Simulation summary

Crystal  Symmetry  Method  Energy of formation [eV/atom]
monoclinic PdCd2  C2/m, monoclinic  MACE-MPA-0 (machine-learned potential)  -0.3
hexagonal SrHSeBr  P63mc, hexagonal  GGA-PBEsol  -1.3